First-principles data

Calculations on the Fe-B pair (Fe_{Ga}–B_{Ga}) in GaN (gallium nitride) (charge -1, spin 2, about C1 symmetry, nucleus: Ga with 4 N at 1.91 to 1.97 Å, 3.23 Å from the atom with the most spin, mean of 2 alike) with DD-PBE0 on HSE06 geometries yield a quadrupole coupling eQVzz/h of ⁶⁹Ga of -12.5 MHz and a net spin on the atom (in its Voronoi cell) of 0.006 electrons.